PET-OMAD-S (machine-learned potential) predicts that CoNiAl2 (P4/mmm) (+2.4% biaxial strain in the (100) plane, other dimensions held) has a lowest zone-center optical phonon frequency (negative if imaginary) of 161.8 1/cm.
PBEsol gives ScCu2InO4 (C2/m) a lowest zone-center optical phonon frequency (negative if imaginary) of 60.51 1/cm.
LDA gives Ga2TeSe (P-6m2) (at 8 GPa) a lowest zone-center optical phonon frequency (negative if imaginary) of 34.21 1/cm.
PET-OMAD-S (machine-learned potential) predicts that ordered Sn0.2Si0.8C (R3m) has a lowest zone-center optical phonon frequency (negative if imaginary) of 98.06 1/cm.